DFT results

BaRa3Te4 in Pm-3m by mTASK -> theoretical band gap 3.73 eV